{"formula": "orthorhombic CN₄Si₂", "sg": "Aea2, no. 41", "case": "silicon-site beryllium (Be_Si)", "xc": "r2SCAN", "remark": "this charge state isn't settled", "d_NN(Be–N) at q = +2 [Å]": 1.56, "off-center distance of the Be dopant, charge state +2 [Å]": 0.84}